Simulation summary

[r2SCAN meta-GGA] orthorhombic La5Sn2Ge2 (space group Cmce), tin-119 Mössbauer spectra: isomer shift against CaSnO3 or SnO2 (Sn) = 1.96 mm/s, quadrupole splitting (Sn) = -0.83 mm/s, field gradient Vzz (Sn) = 9.84 ×10²¹ V/m², field gradient's asymmetry (Sn) = 0.36
[r2SCAN meta-GGA] Au2AgGa (space group P4/mmm): unscreened plasma energy of free electrons = 8.45 eV, least unscreened plasma energy over polarisations = 7.45 eV, plasmonic quality −ε1/ε2 at 633 nm = 1.1, sunlight absorbed by an opaque piece = 19 %, daylight through a 10 nm film = 26 %, width of hyperbolic range = 0.00 eV
[r2SCAN+U] Be2CoF6 (space group C2/c): electron density of states mass = 49 m_e, effective density of conduction states at 300 K = 8.5e+21 per cm³, distance to the next conduction band of its spin = 0.84 eV, hole density of states mass = 41 m_e, effective density of valence states at 300 K = 6.5e+21 per cm³, distance to the next valence band of its spin = 0.10 eV
[r2SCAN meta-GGA] orthorhombic Pd8Zn2As (space group Immm): interband ε2 (0.5 eV) = 70, interband ε2 (0.75 eV) = 53, interband ε2 (1 eV) = 40, interband ε2 (1.25 eV) = 33, interband ε2 (1.5 eV) = 29, interband ε2 (2 eV) = 19